crystal & space group & functional & onset of direct absorption at 1 per μm [eV] & calculated onset above band gap [eV] & onset of direct absorption at 10 per μm [eV] & direct absorption at 589 nm [per μm] & efficiency of an ideal solar cell 0.5 μm thick by direct absorption [%] \\
\hline
BiAg$_{2}$KCl$_{6}$ & #146 & r2SCAN shifted to the HSE06 gap + spin-orbit coupling & 3.09 & 0.08 & 3.83 & 0.00 & 3.4 \\